Formula	Space group	Case	Theory	Result	observed
GeGa2Te4	R-3m	-	LDA	volume 25.9 Å³/atom	-
Ni₂AgSn intermetallic	Fm3̄m, No. 225	on the lattice of Ni2MnSn	GGA-PBE	mean distance to the nearest neighbour 2.624 Å; mean distance from the Ag site to its 8 nearest neighbours 2.624 Å	-
CoBr₂ (cobalt dibromide)	-	two-dimensional crystal, +0.8% uniaxial strain along a shortest lattice vector	revPBE	net magnetic moment 1.00 μB/atom	-
KPt₂S₃ (potassium platinum sulfide)	R3̄m, No. 166	-	GGA-PBEsol	lattice constant a 7.075 Å; lattice constant c 18.95 Å; density 6.372 g/cm³; mean distance to the nearest neighbour 2.487 Å	a = 7.01, c = 19.14 Å (rhombohedral R-3m, hexagonal axes, single crystal, X-ray diffraction); KPt2S3 (phase not stated): density 6.44 g/cm³ (288 K)